DFT results

We ran r2SCAN+rVV10 on a 5-atom Al cluster on bare C54-TiSi₂(001) (remark: the thin slab distorts; the surface is metastable, as it has a lower form; this method missed its lab check; reactions weren't searched for, so a lower one may exist) and found that its energy of a form that breaks surface bonds, relative to the lowest intact form is 1.43 eV.
When Ag_3 on hydroxylated monoclinic HfO₂(1̄11) (2.3 terminal, 2.3 bridging OH per nm²) is calculated with r2SCAN+rVV10 (remark: this method missed its lab check; reactions weren't searched for, so a lower one may exist), the energy of a form that breaks surface bonds, relative to the lowest intact form is 0.02 eV.
When a 6-atom indium cluster supported on monolayer SnS₂ in the 1T phase is calculated with r2SCAN+rVV10 (remark: this method missed its lab check; reactions weren't searched for, so a lower one may exist), the energy of a form that breaks surface bonds, relative to the lowest intact form is -0.62 eV.